formula & space group & system & method & remark & result \\
\hline
Na4MgSi2Se6 & C2 & - & LAK & doubtful: it includes the strain energy of another functional's geometry & formation energy from the elements -1.08 eV/atom \\
BaPtZnIn & R3m & (11-20) surface, 4.5 Å film & PBEsol & - & E$_{vac}$ − E$_{F}$ 2.86 eV \\
Ni$_{5}$PdFe$_{6}$ & Cmmm & (0 1 0) face, film 10.6 angstroms in thickness & r2SCAN & - & N(E) within ~0.2 eV of E$_{F}$ 0.715 states/eV per atom; spin polarisation of the electronic states near the Fermi level -67.57 %; max. atomic spin moment m$_{s}$ 3.302 μ_B \\
Rh$_{3}$Ru & Pm$\bar{3}$m & neutral vacancy on the Ru sublattice (VRu), 32-site supercell & LDA & - & N(E) within ~0.4 eV of E$_{F}$ 1.155 states/eV per atom \\
CuAu$_{5}$Ag & Imm2 & - & EAM (force field) & - & volume per atom 16.2 Å^3/atom \\
Hg2SeTe & P3m1 & Br substituting for Te (site 1 of 3), 1 in 9 & PBEsol & - & substitutional energy -0.36 eV \\
Cu$_{5}$Au & P$\bar{6}$2m & neutral vacancy on the Cu sublattice (VCu) (next to 2 Au and 10 Cu), 36-site supercell, μ_Cu at the Cu-rich limit & PBEsol & doubtful & defect formation enthalpy ΔH$_{f}$ 0.99 eV \\
FeNb$_{8}$ & Fmmm & (0 1 0) face, film 14.5 angstroms in thickness & MEAM (force field) & - & surface energy σ 2.53 J m-2 \\
GaAuZr & - & (11$\bar{2}$0) thin film, approximately 9 Å thick & HSE06 & - & calculated band-gap energy 0.00 eV \\
Zn$_{2}$Sr$_{3}$Ba & P4mm & K incorporated on the Sr sublattice (KSr) (13-fold site), sublattice concentration 1/12 & r2SCAN & - & unit cell dimension a 4.007 angstrom; lattice constant c 14.66 angstrom; avg. dopant–NN distance (13 neighbors) 3.977 angstrom; change in average atomic volume 0.787 % \\
MgZn5SeTe5 & P1 & Bi substituting for Zn (site 1 of 5), 1 in 10 & HSE06 & - & calculated largest energy gap near the Fermi level 1.190 eV; calculated HOMO-LUMO gap 0.000 eV \\
AgPd$_{5}$ & P4/mmm & neutral vacancy on the Pd sublattice (VPd) (site 3 of 3), 54-site supercell, μ_Pd at the Pd-rich limit & r2SCAN & - & defect formation enthalpy ΔH$_{f}$ 1.31 eV \\